Calculations on a Ga atom (bonded to 4 O; 3.66 Å from the defect) at an O vacancy holding one H (charge -1; as H on metal; the missing O was bonded to 2 In and 2 Ga; nearest metals Ga at 1.6 Å, In at 2.1 Å, Ga at 2.2 Å, In at 2.8 Å and Zn at 3.4 Å) in amorphous phase of In-Ga-Zn-O with 3:2:1 cation stoichiometry with LAK on r2SCAN geometries (remark: such values missed their lab check; a learned potential made the glass; it may ionize in a larger cell; metals trap two of the electrons, and in HSE06 such forms are almost never as stable as charge +1) yield a quadrupole coupling C_Q of ⁷¹Ga of 19.8 MHz.